Calculations on the aqueous cleavage of the Si-O bond of Si(OSi(OH)3)F2-OSi(OH)3 (a cluster model of SiO2) by OH⁻ (3 additional explicit H₂O, etchant at 1 mol L⁻¹, associative reaction path) with r2SCAN-D4/SMD//B3LYP-D4 (remark: this method missed its lab check) yield an activation free energy at 25 °C (largest rise from the reactants or any earlier minimum) of 47.0 kJ/mol and a log10 of the Eyring rate constant per bond (s⁻¹) at 25 °C and 1 M etchant of 4.6.